When a nearest-neighbor B_Si–P_Si pair in β-Si3N4 (charge +1, spin 1/2, about C1 symmetry, nucleus: N with 3 Si at 1.74 to 1.75 Å, 2.77 Å from the atom with the most spin) is calculated with r²SCAN on HSE06 geometries (remark: in a test radical the isotropic part was over 25% off the all-electron value), the a_iso(¹⁴N) is 9.82 MHz and the ¹⁴N dipolar HFCC A_dip (A∥ = A_iso + 2A_dip) is 6.26 MHz.